compound, case, functional, remark, result
gas-phase formation of Ga(OH)3 and HF from Ga(OH)2F and H2O by protonolysis, -, CCSD(T)//ωB97X-D3(BJ), -, enthalpy change of the reaction at 298 K 21.1 kJ/mol
gas-phase reaction Mo(MeCp)(CO)(NO) + SiH(OSiH3)3 → MoH(Si(OSiH3)3)(MeCp)(CO)(NO), second reactant: a molecular model of a hydride; surface modeled: silica, r2SCAN-D4//ωB97X-D3(BJ), not checked against measurements; the bond is only partly broken in the product, enthalpy change of the reaction at 298 K -166.9 kJ/mol
the gas-phase protolysis TaH3Cp2 + CH3SH → TaH2(CH3S)Cp2 + H2, -, r2SCAN-D4//ωB97X-D3(BJ), the same calculation in ωB97M-V missed its lab check on transition metals' reaction enthalpies, enthalpy change of the reaction at 298 K -50.9 kJ/mol
gas-phase ligand exchange between VCl4 and SiH2Cl2 to form VHCl3 and SiHCl3, -, ωB97M-V//ωB97X-D3(BJ), not checked against measurements, enthalpy change of the reaction at 298 K 25.5 kJ/mol; Gibbs free energy of reaction at 100 °C and 1 bar 16.7 kJ/mol; Gibbs free energy of reaction at 200 °C and 1 bar 14.2 kJ/mol; Gibbs free energy of reaction at 300 °C and 1 bar 11.6 kJ/mol; Gibbs free energy of reaction at 400 °C and 1 bar 9.0 kJ/mol